Computed values

According to r2SCAN+rVV10, a film of cubic HfRu(110) on orthorhombic Ag<sub>2</sub>SiO<sub>3</sub>(010) has a shortest distance across of 2.12 Å and an interface dipole of -1.03 eV.
According to r2SCAN+rVV10, P-3m1 Ta2C(0001) on P-3m1 CaMg2N2(0001) has a shortest distance across of 2.98 Å and an interface dipole of 1.93 eV.
At the r2SCAN+rVV10 level, a film of rhombohedral PdCoO<sub>2</sub>(01-15) on orthorhombic Sr<sub>3</sub>GeO(010) shows a shortest distance across of 1.93 Å.
According to r2SCAN+rVV10, a film of bcc Mo(100) on cubic SrSe(100), coincidence cell 2 has a shortest distance across of 2.67 Å and an interface dipole of 1.64 eV.